{"compound": "elementary step HCOO* + * → HCO* + O* on Ru(10-15)", "method": "r2SCAN+rVV10//rev-vdW-DF2", "remark": "not checked against measurements", "reaction energy at infinite separation of the adsorbed species [eV]": -0.27}
{"compound": "bare tetragonal SrTiO3(001), SrO-ended", "system": "etch step *OH + *OH → *O + H2O(g) (H2O forming from OH and a neighbouring OH; once the site has reacted with 2 HBr), 1.21 nm² cell", "method": "ωB97M-V//r2SCAN+rVV10", "remark": "not checked against measurements; the initial surface may have a lower form; the product is barely a minimum", "ΔE_rxn (to adsorbed products) [eV]": 0.42}
{"compound": "a-TiO2 (4.1 OH/nm²)", "system": "dicarbonyl(methylcyclopentadienyl)(nitrosyl)molybdenum adsorbed, 1.46 nm² cell", "method": "ωB97M-V//r2SCAN+rVV10", "remark": "not checked against measurements; one patch of a glass that a learned potential made", "adsorption energy of the intact molecule, negative when bound [eV]": -1.14}
{"compound": "Rh", "space_group": "Fm-3m", "system": "Al on Rh's site at the top of the slip by 1/6[11-2] on (111)", "method": "PBEsol on r2SCAN geometries", "remark": "not checked against measurements", "E_seg at the site nearest the fault plane, negative for binding [eV]": -0.083, "ΔE_seg (most favorable site near the fault, negative = segregation favored) [eV]": -0.062}
{"compound": "interstitial F in non-crystalline In-Ga oxide of metal ratio In:Ga = 2:1", "system": "at a site where it rests at charge -1 as a fluoride ion, with F bonded to Ga at 2.11 Å, In at 2.16 Å, In at 2.22 Å, Fermi level at the conduction band minimum, against ½F2", "method": "HSE06 (relaxed in HSE06)", "remark": "a learned potential made the glass; not checked against measurements; one site in one model", "energy required to form the defect in charge state -1 [eV]": -2.58}
{"compound": "Mo_4/TiC(100) (clean surface)", "system": "unreacted with the surface", "method": "r2SCAN+rVV10", "remark": "this method missed its lab check", "energy of the heaped or upright form less the flat-lying form [eV]": 3.07}
{"compound": "a-Ga-Zn-O (cation ratio Ga:Zn = 2:1)", "system": "Ga atom (with a share of the trapped electrons; neighbours O at 1.81, 1.93 and 1.99 Å; nearest metal Ga at 2.59 Å; 1.4 Å from the defect) at an O vacancy (charge 0; the missing O was bonded to 2 Ga and 2 Zn; nearest metals Ga at 1.4 Å, Ga at 1.6 Å, Zn at 2.1 Å, Zn at 2.6 Å and Ga at 3.4 Å)", "method": "r2SCAN", "remark": "such values missed their lab check; a learned potential made the glass", "⁷¹Ga quadrupolar coupling constant C_Q [MHz]": -24.0, "quadrupolar asymmetry parameter ηQ": 0.56}
{"compound": "a-In-Zn-O (cation ratio In:Zn = 2:1)", "system": "O atom (of a hydroxyl; neighbours In at 2.16 Å (which has 6 O), In at 2.30 Å (6 O); H at 0.984 Å; 0.98 Å from the defect) at interstitial H (charge -1; as a hydroxyl; nearest metals Zn at 2.2 Å, In at 2.6 Å, Zn at 2.9 Å, In at 3.1 Å and In at 3.1 Å)", "method": "LAK ΔSCF on r2SCAN geometries", "remark": "a learned potential made the glass; the structure isn't a minimum in HSE06; it may ionize in a larger cell; metals trap two of the electrons, and in HSE06 such forms are almost never as stable as charge +1; includes a lasting rearrangement of the glass; without the cell's charged background, about 0.2 eV higher per unit of positive charge", "ΔEB(O 1s) with respect to the pristine-film O average [eV]": 1.31}
{"compound": "amorphous InGaZnO4 of low density (5.53 g/cm³)", "system": "O atom (bonded to 2 In, 1 Ga and 1 Zn at 1.80 to 2.48 Å), defect-free, quenched sample 5", "method": "r2SCAN", "remark": "such values missed their lab check; a learned potential made the glass", "¹⁷O quadrupole coupling C_Q (eQV_zz/h) [MHz]": 2.78, "quadrupolar asymmetry parameter ηQ": 0.71}
{"compound": "cubic tungsten", "space_group": "Im-3m", "system": "Si_W center", "method": "RPBE + defect scattering theory", "remark": "spin-orbit coupling would change it", "Δρ0/c in the dilute limit [μΩ cm per at.%]": 7.92}
{"compound": "hexagonal Ca2Ni12As7", "space_group": "P-6", "system": "r2SCAN structure", "method": "r2SCAN", "mean Fermi velocity vF [×10⁵ m/s]": 2.41}
{"compound": "dissociative attachment (e + FeH → Fe + H⁻, gas phase)", "method": "PBE0-D3(BJ)//ωB97X-D3(BJ)", "remark": "not checked against measurements", "thermodynamic threshold (T = 0 K) [eV]": 1.43}
{"compound": "gaseous Ni(dmamp)2", "system": "name: bis(1-dimethylamino-2-methyl-2-propoxo)nickel", "method": "B2GP-PLYP-D3(BJ)//ωB97X-D3(BJ)", "singlet–triplet electronic energy gap (ET − ES) [eV]": 0.24}
{"compound": "gas-phase reaction Al(CF3)Cl2 → AlCl2 + CF3", "method": "a collision-limit estimate on CCSD(T)//PBE0-D3(BJ)", "remark": "not checked against measurements", "maximum possible log10 k∞ at 200 °C, k∞ in s⁻¹": -16.8, "maximum possible log10 k∞ at 300 °C, k∞ in s⁻¹": -10.7, "maximum possible log10 k∞ at 400 °C, k∞ in s⁻¹": -6.4}
{"compound": "elementary step SiCl3OH* + * → SiCl3* + OH* on Si-terminated Mo5Si3(110)", "method": "rev-vdW-DF2", "remark": "this method missed its lab check; the saddle is mainly another motion than the bond's breaking", "activation energy from the adsorbed reactant [eV]": 0.69, "transition-state energy relative to the gas-phase reactant [eV]": 0.20}
{"compound": "isolated slab with 7 metal-atom layers built from bulk ferroelectric Pca21 HfO2 in the (100) orientation", "system": "polar axis c, bare", "method": "one-shot HSE06 on r2SCAN+rVV10 orbitals and geometries", "remark": "not checked against measurements; the k-mesh can miss a band edge", "EA (bulk band edge, mean of both faces) [eV]": 2.56}
{"compound": "adsorbed Cp layer on the Si-terminated CoSi2(111) surface", "system": "1.12 nm² cell", "method": "RPBE//rev-vdW-DF2", "remark": "not checked against measurements", "mean formation energy per adsorbate at 0.9 per nm², against CH4(g) and H2(g) [eV]": 6.96, "mean formation energy per adsorbate at 1.8 per nm², against CH4(g) and H2(g) [eV]": 7.07, "mean formation energy per adsorbate at 2.7 per nm², against CH4(g) and H2(g) [eV]": 7.22}
{"compound": "Si(100)-(2×1) with every dimer capped by one OH and one H, the OH groups aligned on one side of the row", "system": "N atom (in C8H25N4Zr; bonded to H, 2 C and Zr; donating an H bond to O) of reacted Zr(NMe2)4 (turned into C8H25N4Zr (with H from the slab, on O)), coverage 0.85 per nm²", "method": "PBEsol ΔSCF on r2SCAN+rVV10 geometries", "remark": "not checked against measurements; other products may be lower", "N 1s core-level shift relative to N bonded to 2 C and Zr in gas-phase Zr(NMe2)4 [eV]": 1.30}
{"compound": "amorphous indium gallium zinc oxide with an atomic ratio of In:Ga:Zn = 10:1:1", "system": "O atom (bonded to 3 In and 1 Zn; 3.28 Å from the defect) at interstitial H (charge +1; as a hydroxyl; nearest metals In at 2.5 Å, In at 2.6 Å, In at 2.7 Å, In at 2.9 Å and In at 3.1 Å)", "method": "r2SCAN", "remark": "such values missed their lab check; a learned potential made the glass; includes a lasting rearrangement of the glass", "¹⁷O quadrupole coupling C_Q (eQV_zz/h) [MHz]": 3.09, "quadrupolar asymmetry parameter ηQ": 0.40}
{"compound": "the gas-phase reaction NbCl5(OH2) → NbCl5 + H2O", "method": "r2SCAN-D4//PBE0-D3(BJ)", "remark": "not checked against measurements", "DH_298 (bond dissociation enthalpy) [kJ mol⁻¹]": 63.3}
{"compound": "wurtzite GaN with Zn on 6.25% of the cation sites and compensating vacancies on 2.08% of the N sites", "system": "stress-free, one quasi-random Ga45Zn3N47 cell, uniform polarization reversal through the layered hexagonal structure", "method": "LDA", "Psp (half the switching charge along c) [μC/cm2]": 133.2}
{"compound": "Cl solute at a Σ7 (111) twist boundary in fcc Cu", "system": "one solute atom per 1.16 nm²", "method": "PBEsol", "remark": "the same calculation in r2SCAN missed its lab check", "min E_seg vs. substitutional solute in bulk Cu (E_seg < 0: segregation favored) [eV]": -0.56}
{"compound": "isolated neutral Rb–Rb atom pair", "system": "lowest electronic state found, head-on collision, by centre-of-mass energy", "method": "scalar-relativistic LDA", "remark": "not checked against measurements", "classical turning point at 1 eV [Å]": 2.538, "classical turning point at 3 eV [Å]": 2.239, "classical turning point at 10 eV [Å]": 1.884, "classical turning point at 30 eV [Å]": 1.550, "classical turning point at 100 eV [Å]": 1.188, "classical turning point at 300 eV [Å]": 0.889}
{"compound": "gas-phase reaction SiHMe(OEt)2 → SiHMe(OH)(OEt) + C2H4", "method": "PBE0-D3(BJ)", "absolute value of the TS imaginary frequency [1/cm]": 1893, "C···H separation in the TS structure for the bond undergoing scission [Å]": 1.346, "O···C separation in the TS structure for the bond undergoing scission [Å]": 1.967, "r‡(O···H), forming [Å]": 1.319}
{"compound": "silicon-rich amorphous SiN:H containing 13 at.% hydrogen (modeled as Si52N56H16)", "system": "reaction Si-N + HF → Si-F + H-N of one molecule with one Si-N bond, at one 1.85 Å bond picked for a low transition state, with the attacked Si bonded to 4 N, and the leaving N to 3 Si at angles of 110° and 131° to the bond", "method": "PBE0-D3(BJ) on r2SCAN+rVV10 geometries", "remark": "the same calculation in r2SCAN+rVV10 missed its lab check on reaction energies; the glass is a bond-switching model; the molecule splits at another bond first", "reaction energy relative to the gas-phase molecule and the pristine glass (negative = exothermic) [eV]": -1.68}
{"compound": "gas-phase reaction ZrH(NMe2)3 → ZrH(NMe2)2 + NMe2", "method": "PBE0-D3(BJ)", "remark": "not checked against measurements", "DH_298 (bond dissociation enthalpy) [kJ mol⁻¹]": 366.6, "ΔS_rxn at 298 K and 1 bar [J/(mol K)]": 194}
{"compound": "gas-phase dissociative ionization e⁻ + ZrCpF2 → ZrCpF⁺ + F + 2 e⁻", "method": "B2GP-PLYP-D3(BJ)//ωB97X-D3(BJ)", "remark": "not checked against measurements", "thermodynamic threshold (T = 0 K) [eV]": 12.77}
{"compound": "the reaction H2O* + O* → 2 OH* on Al-terminated θ-CuAl2(001)", "method": "r2SCAN+rVV10//rev-vdW-DF2", "remark": "the same calculation in rev-vdW-DF2 missed its lab check; the top lies below the separated reactants or products", "activation energy relative to the separately adsorbed reactants [eV]": -0.03}
{"compound": "monoclinic ordered Sc0.125Al0.875N", "space_group": "Cm", "system": "Cl_i center, an ordered alloy", "method": "HSE06", "remark": "a lower state may be missing; not converged with the cell's size; this method missed its lab check on levels", "emission linewidth at room temperature for hole capture by the -1 charge state [eV]": 0.67}
{"compound": "freestanding (100)-oriented tetragonal Hf0.5Zr0.5O2 (P42/nmc) thin film with a thickness of 7 cation layers", "system": "indexed on a 3.6 × 3.6 × 5.2 Å cell, Hf and Zr in alternate planes, bare", "method": "r2SCAN+rVV10", "remark": "not checked against measurements; the film left that phase as it relaxed, and what it became depends on the search; the k-mesh can miss a band edge", "ionization energy averaged over both surfaces [eV]": 5.67, "χ (mean of both faces) [eV]": 1.83, "computed bandgap energy (counting any surface states) [eV]": 3.8}
{"compound": "the gas-phase dissociation BHMe2 → BMe2 + H", "method": "ωB97M-V//ωB97X-D3(BJ)", "remark": "not checked against measurements", "bond dissociation energy at 0 K [eV]": 4.46}
{"compound": "interstitial molecular O2 in amorphous In-Ga-Zn-O with In:Ga:Zn of 5:1:3", "method": "HSE06 (relaxed in HSE06)", "remark": "a learned potential made the glass; not checked against measurements, and a related check on crystals missed; the sites that gave a value needn't be typical", "σ[ε(0/-2)] across void-adjacent sites [eV]": 0.33}